Calculated properties

Within PBEsol, Hf2CP (P-3m1) is found to have a volumetric mass density of 11.22 g/cm3, an avg. NN distance r_NN of 2.392 angstrom, a unit cell dimension a of 3.365 angstrom, a c-axis lattice parameter of 6.039 angstrom and an average of the 6 shortest interatomic distances from the P site of 2.622 angstrom.
Within PBEsol, Sn2O (P-3m1) is found to have an atomic volume of 19 Å³/atom.